Computed values

crystal	system	functional	remark	TS bond length of the reacting C–H pair [angstrom]	TS bond length of the reacting H–W pair [angstrom]	TS bond length of the reacting C–W pair [angstrom]
bare W(110) slab	reaction Mo(C6H6)2 → C12H11Mo* + H* (by C-H scission) at a full inhibitor layer of (dimethylamino)trimethylsilane (bound by SiMe3(NMe2) → SiC5H14N* + ½ H2; 2.0 per nm²), 1.48 nm² cell	r2SCAN+rVV10	the inhibitors move aside, over an unknown barrier	1.44	1.88	2.32